{"formula": "Cu4Al3", "sg": "#148", "case": "neutral Va_Al defect, 28 atoms per supercell", "xc": "LDA", "density of states within about 0.4 eV of the Fermi energy [states/eV per atom]": 0.209}
{"formula": "Fe3Pd4Ni", "sg": "#12", "case": "Ru_Fe defect (next to 4 Fe and 8 Pd), sublattice concentration 1/12", "xc": "TM", "density of states within about 0.4 eV of the Fermi energy [states/eV per atom]": 0.847, "spin polarization near the Fermi level [%]": -52.33, "total spin moment per cell [μB]": 43.56, "maximum site-projected spin moment [μB]": 3.235}